Mn2TaO6 (P42/mnm, tetragonal) / DFT (PBE) / net moment 0.00 μB per atom
SrLa2I6 (Fmmm) / r2SCAN+rVV10 (remark: the magnetic order is undecided) / net moment 0.00 μB per atom
CeRh2Si (Cmcm) / DFT (PBE) / net moment 0.13 μB per atom
CaYNi4Si4 (P4/mmm, tetragonal) / r2SCAN meta-GGA / net moment 0.00 μB per atom
CsLa4Sb3SeS (R3m, rhombohedral) / HSE06 hybrid DFT / net moment 0.00 μB per atom
LiNiO2 (I41/amd, tetragonal) / r2SCAN+U / net moment 0.25 μB per atom
NaCrPO4 (Fdd2) / r2SCAN+U / net moment 0.00 μB per atom
Rh2Te (Pnma, orthorhombic) / DFT (PBE) / net moment 0.00 μB per atom
Na2SrTa2O7 (I4mm, tetragonal) / r2SCAN meta-GGA / net moment 0.00 μB per atom
Li4GeV2SiO10 (P-4m2) / r2SCAN+U / net moment 0.00 μB per atom
Na2MgSnSe4 (C2/c, monoclinic) / r2SCAN+rVV10 / net moment 0.00 μB per atom
SrBC2Cl (P1, triclinic) / r2SCAN meta-GGA / net moment 0.00 μB per atom
Tl2HfO2F2 (I4/mmm, tetragonal) / HSE06 hybrid DFT / net moment 0.00 μB per atom
Ca2PbCl6 (R-3m, rhombohedral) / r2SCAN+rVV10 / net moment 0.00 μB per atom
MoAl9 (P63/m) / r2SCAN meta-GGA / net moment 0.00 μB per atom
La5Lu3Hf8O28 (C2, monoclinic) / r2SCANh / net moment 0.00 μB per atom
MgMn (Pm-3m, cubic) / r2SCAN meta-GGA / net moment 0.00 μB per atom
Rb2PtF4 (I4/mmm, tetragonal) / DFT (PBE) / net moment 0.00 μB per atom
Y3Bi5Se12 (R3m) / r2SCAN+rVV10 / net moment 0.00 μB per atom
Lu3BiO6 (Cmc21) / r2SCAN meta-GGA / net moment 0.00 μB per atom
Ba3Ni2OsO9 (R3m) / r2SCAN+U / net moment 0.27 μB per atom
SbPO4 (P21/m, monoclinic) / r2SCAN+rVV10 / net moment 0.00 μB per atom
InMo3Se3 (P63/m, hexagonal) / r2SCAN meta-GGA / net moment 0.00 μB per atom
K2TlPaTe4 (I-42m) / r2SCAN+rVV10 / net moment 0.00 μB per atom